α-cristobalite SiO2(101) with 4.9 single silanols per nm², band of the Si-H stretch of SiH3 bonded to O (3 modes per cell) at the reacting site after the step O-H* + SiH3(NiPr2) → O-SiH3* + HNiPr2, 1.6 nm² cell
functional: r²SCAN+rVV10
remark: not checked against measurements; the product may have lower forms
IR intensity per cell with the field normal to the surface: 37 km/mol

H/Si(100)-(2×1) at 1 ML coverage (one H on each dimerized Si), band of the rock of CH3 bonded to Si (the highest in wavenumber of 3 such; 3 modes per cell) at the reacting site after the step Si-H* + SiMe3Cl → Si-SiMe3* + HCl, 1.2 nm² per periodic cell
functional: r²SCAN+rVV10
remark: not checked against measurements; this method's intensities are noisy on Si and Ge, and weak ones by twofold or more; the product may have lower forms
IR intensity per cell with the field normal to the surface: 77 km/mol

otherwise H-covered Si0.25Ge0.75(001)-2×1, band of the antisymmetric deformation of GeH3 bonded to Si (4 modes per cell) at the reacting site after the step Ge2H6(g) → GeH3* + GeH3* (at the two atoms of one dimer (bare Si and bare Si)), 2.5 nm² cell
functional: r²SCAN+rVV10
remark: not checked against measurements; this method's intensities are noisy on Si and Ge, and weak ones by twofold or more; the product may have lower forms
IR intensity per cell with the field normal to the surface: 2.3 km/mol

(-111) facet of monoclinic ZrO2 hydroxylated to 4.5 bridging OH sites per nm², band of the bend of OH bonded to two Zr (the 3rd highest in wavenumber of 4 such; one mode per cell) at the reacting site after the step O-H* + MoO2Cl2 → O-MoO2Cl* + HCl, 1.3 nm² per periodic cell
functional: r²SCAN+rVV10
remark: not checked against measurements; the product may have lower forms
IR intensity per cell with the field normal to the surface: 6.3 km/mol